Simulation summary

| crystal | symmetry | functional | D_calc [g cm⁻³] | formation energy with respect to competing phases [meV per atom] | cohesive energy [eV atom⁻¹] | DOS at EF [per eV per atom] |
|---|---|---|---|---|---|---|
| tetragonal ZrTiGe (zirconium titanium germanide) | I4/mmm | GGA-PBE | 6.43 | -56 | 5.81 | 0.94 |